{"formula": "SiH2CH3(ads) on TiSi2(111) (C54 phase, Si-terminated, precovered with C6H6 at 1.7 × 10¹⁴ cm⁻²)", "case": "cell cross-section 1.82 nm^2", "xc": "RPBE//rev-vdW-DF2", "remark": "the same calculation in rev-vdW-DF2 missed its lab check on clean surfaces", "formation energy (against CH4(g), SiH4(g) and H2(g)) [eV]": 0.38}